Computed values

initially bare TiN(100), with N replaced by O at 2.8 per nm², recoil ejection of Ti from the surface, one trajectory following a 8.224 eV push of Ti directly away from the surface along its normal, 3 Ti-N and 2 Ti-O bonds holding it, 0.22 Å beneath the uppermost atom, 0.71 nm² cell at 0 K | r2SCAN molecular dynamics | magnetic moment within the Ti's atomic spheres (at 9.3 fs) 0.84 μB | magnetic moment within the Ti's atomic spheres (at 19.67 fs) 1.31 μB | magnetic moment within the Ti's atomic spheres (at 29.48 fs) 1.65 μB | magnetic moment within the Ti's atomic spheres (at 43.69 fs) 2.00 μB | magnetic moment within the Ti's atomic spheres (at 60.44 fs) 2.30 μB | magnetic moment within the Ti's atomic spheres (at 82.9 fs) 2.42 μB